Q: What does HSE give for the (11-20) surface of SrRuOsO6 [P312] (10.5 Å film) (remark: doubtful)?
A: The ionization potential is 5.54 eV.

Task: estimate the HSE result for the (110) surface of Mg2Si3O8 [C2/m] (14.2 Å film).
Answer: ionization potential 8.48 eV

Task: estimate the DFT-LDA result for a (110)-cut slab of MgF2 (roughly 10 Å in thickness, outermost F sites occupied by Cl).
Answer: ionization potential 6.52 eV

Q: What does SOGGA give for the ordered InP0.75As0.25 (11-20) surface [P3m1, #156] (thickness t = 8.4 Å)?
A: The ionization potential is 5.24 eV.

Task: estimate the HSE12s result for the SrAuP (010) surface [Cmc21, #36] (thickness t = 11.5 Å).
Answer: ionization potential 4.30 eV

Q: What does GGA-PBEsol give for the Pb2SnS2Te (10-10) surface [P-3m1, #164] (thickness t = 3.7 Å) (remark: doubtful: the cell's symmetry or starting geometry may have kept it from a lower structure)?
A: The ionization potential is 3.90 eV.

Q: What does r²SCAN give for the BiSF (11-20) surface [P63mc, #186] (thickness t = 4.0 Å)?
A: The ionization potential is 5.96 eV.

Q: What does N12 give for the (11-20) surface of RaCa2Sb2 [P-3m1] (10.3 Å film)?
A: The ionization potential is 3.44 eV.